Computed values

r2SCAN meta-GGA predicts that a (11-20) slab of V2CSn MAX phase (4.6-Å-thick slab) has a density of states within about 0.2 eV of the Fermi energy of 0.816 states/eV per atom.

r2SCAN meta-GGA gives TiWRu3Co2Ni (space group I2_12_12_1) a V/N of 12.8 Å3/atom.